Simulation summary

crystal, space group, theory, remark, "energy of mixing ΔE_mix (reference states: PbZr3O7 and PbHf3O7, both in space group P21/m) [meV per atom]"
PbHf2ZrO7, "P21/m, No. 11", AM05, doubtful: it includes the strain energy of another functional's geometry, -1.284